Computed values

Task: estimate the HSE06 on r2SCAN geometries result for an In atom (with a share of the trapped electrons; neighbours O at 2.12, 2.19, 2.20, 2.28 and 2.28 Å; nearest metal In at 2.96 Å; 2.07 Å from the defect) at an O vacancy holding one H (charge -1; as H on metal; the missing O was bonded to 3 In; nearest metals In at 1.6 Å, In at 2.1 Å, In at 2.2 Å, Ga at 2.9 Å and Ga at 3.5 Å) in melt-quenched amorphous InGaZnO₄ (quench rate 3 K/ps) (remark: such values missed their lab check, which had only other elements; a learned potential made the glass; metals trap two of the electrons, and in HSE06 such forms are almost never as stable as charge +1).
Answer: ¹¹⁵In quadrupolar coupling constant C_Q 140 MHz and η_Q 0.38